{"formula": "a-SiO2 with 4.1 OH/nm²", "case": "reaction O-H* + O-Cu(dmap)* → (O)2Cu* + Hdmap (later ligand exchange; following O-H* + Cu(dmap)2 → O-Cu(dmap)* + Hdmap; the grafted Cu is bonded to one O of the surface; dmap = 1-dimethylamino-2-propoxo), surface cell area 1.45 nm²", "xc": "transition-state theory on HSE06-D3(BJ)//r2SCAN+rVV10 with a CCSD(T) cluster correction", "remark": "r2SCAN+rVV10 missed its lab check on barriers; may be largely strain; one patch of a glass that a learned potential made; the products lie above the transition state", "log₁₀ of the first-order rate constant for crossing the barrier from the start of the path, in s⁻¹, at 100 °C": 10.7, "log₁₀ of the first-order rate constant for crossing the barrier from the start of the path, in s⁻¹, at 200 °C": 11.1, "log₁₀ of the first-order rate constant for crossing the barrier from the start of the path, in s⁻¹, at 300 °C": 11.4, "log₁₀ of the first-order rate constant for crossing the barrier from the start of the path, in s⁻¹, at 400 °C": 11.7}
{"formula": "La2Si2O7 glass", "case": "reaction Si-O + HCl → Si-Cl + H-O of one molecule with one Si-O bond, at one 1.6 Å bond picked for a low transition state, with the attacked Si bonded to 4 O, and the leaving O to 1 Si and 2 La at angles of 95° and 116° to the bond, before the molecule comes", "xc": "r2SCAN+rVV10", "remark": "a learned potential made the glass", "Bader charge on the attacked Si atom [e]": 3.18, "q_Bader(leaving O) [e]": -1.52}
{"formula": "GeO2-covered Ge(001)", "case": "O atom (bonded to 1 H at 0.96 Å and 1 Ge at 1.73 Å with an angle of 117°; bonded to the added H; 2.0 Å into the amorphous GeO2 from the interface) at interstitial H (charge -1; 2.6 Å into the amorphous GeO2 from the interface) in a stack", "xc": "HSE06", "remark": "one small model of the interface; atoms move off their sites; the H stays a proton, with its electrons on the stack's own atoms", "q_O (IAO, ground state) [e]": -0.79}
{"formula": "single Pd adatom at a close-packed step of Ta(110)", "xc": "r2SCAN+rVV10", "remark": "this method missed its lab check on metal adatoms; the slab's magnetism may be an artefact", "E_ads at the step foot (vs. free atom, negative = bound) [eV]": -5.844}
{"formula": "the gas-phase protolysis Si(OCH3)4 + PH3 → CH3OSi(OCH3)(PH2)OCH3 + CH3OH", "xc": "PW6B95-D3(BJ)//ωB97X-D3(BJ)", "enthalpy of reaction at 298 K [kJ mol⁻¹]": 102.2}
{"formula": "[SiH2(OH)(BH3)]⁻ + S(O)2(OH)(OOH) → [SiH2(OH)(OBH3)]⁻ + H2SO4 (in water)", "case": "pure water as a continuum only, non-dissociated solutes at 1 mol/L", "xc": "ωB97M-V/SMD//B3LYP-D4", "remark": "checked against only a few measurements", "Gibbs free energy change for the reaction at 25 °C [kJ mol⁻¹]": -499.5, "electronic reaction energy ΔE [kJ mol⁻¹]": -509.5}
{"formula": "HfZrO4", "sg": "Pc", "case": "La on Hf's site next to a vacancy of O, polar orthorhombic phase, Hf and Zr in alternate (001) planes, charge +2, spin 1/2, on the O site with 2 Hf and 1 Zr at a mean 2.11 Å, about C1 symmetry, nucleus: Hf with 7 O at 2.01 to 2.24 Å, 2.2 Å from the atom with the most spin", "xc": "r2SCAN on HSE06 geometries", "remark": "the defect's images may have set the spin's place; the isotropic part lacks core polarization", "isotropic component of the ¹⁷⁷Hf hyperfine tensor [MHz]": -20.9, "¹⁷⁷Hf anisotropic hyperfine parameter b (A∥ = a + 2b) [MHz]": -0.70}
{"formula": "Si–Si bond cleavage in the SiGe cluster model Si(OH)3-Si(SiH3)(GeH3)2 by HF2⁻ in aqueous solution", "case": "with 3 extra explicit water molecules and 1 M etchant, via an associative route", "xc": "ωB97M-V/SMD//B3LYP-D4", "remark": "this method missed its lab check", "gas-phase electronic contribution to the activation free energy at 25 °C [kJ mol⁻¹]": -106.8, "continuum solvation correction ΔΔG_solv to the free-energy barrier at 25 °C [kJ mol⁻¹]": 82.0, "zero-point energy contribution to the Gibbs free energy of activation at 25 °C [kJ mol⁻¹]": 16.7, "ΔH‡_thermal (25 °C, excl. ZPE) [kJ mol⁻¹]": -3.3, "−TΔS contribution to ΔG‡ at 25 °C [kJ mol⁻¹]": 63.4}